DFT results

* Fe₁₂Rh in R-3, transition: Curie: r²SCAN linear response, Monte Carlo linear-response Curie temperature T_C 1649 K